Computed values

With PBEsol, we obtain for ordered K1.5Na0.5Te2O5 (#6) a heat of formation of -1.24 eV/atom. With PBEsol, we obtain for Mn2CoZn (P4mm) (+1.5% biaxial strain in the (100) plane) (remark: doubtful) a density of states N(E) averaged over approximately EF ± 0.2 eV of 0.929 states/eV per atom, an average electron speed at the Fermi level of 1.489 10⁵ m/s, a spin polarisation in the vicinity of the Fermi level of 62.36 %, a highest spin moment of any atom of 2.265 Bohr magnetons, an energy relative to the unstrained structure of 2.781 meV atom⁻¹ and an average in-plane stress (σxx + σyy)/2 (tensile > 0) of 2.551 GPa. With r2SCAN, we obtain for LiAg2In3O6 (lithium silver indium oxide) (#12) a heat of formation of -1.42 eV/atom. With r2SCAN, we obtain for LaSe2 (Immm) (+0.75% biaxial strain in the (010) plane) a lattice constant a of 4.392 Å, a lattice constant b of 5.849 Å, a c-axis length of 14.07 Å, a mass per unit volume of 5.456 g/cm^3, a mean nearest-neighbour (NN) spacing of 2.763 Å and a minimum first-shell coordination distance d_min of La of 2.953 Å.